{"compound": "PoSe₃", "space_group": "Im3̄m, #229", "method": "WC", "enthalpy of formation [eV per atom]": 0.07}
{"compound": "H₆AlO₄Br", "space_group": "C2/c, #15", "method": "DD-r2SCANH", "calculated maximum gap around the Fermi energy [eV]": 8.357, "calculated gap between the highest occupied and lowest unoccupied levels [eV]": 8.357}
{"compound": "GeO2", "space_group": "C2/m", "system": "(001) surface, 19.6 Å film", "method": "HSE06 hybrid DFT", "ionisation energy [eV]": 9.60}
{"compound": "Li3TaO4", "space_group": "C2/m", "system": "(010) surface, 4.6 Å film", "method": "r2SCAN meta-GGA", "ionisation energy [eV]": 5.98}